DFT results

Ni2Zn2OF6 in Fd-3m; DFT-r2SCAN; total magnetic moment per atom: 0.00 μB per atom